Task: estimate the LAK on r²SCAN geometries result for an In atom (bonded to 5 O at 2.06 to 2.30 Å) in a-InGaZnO4 (cooling rate 3 K/ps) (quenched sample no. 2, free of defects) (remark: such values missed their lab check, which had only other elements; a learned potential made the glass).
Answer: ¹¹⁵In quadrupole coupling C_Q (eQV_zz/h) -278 MHz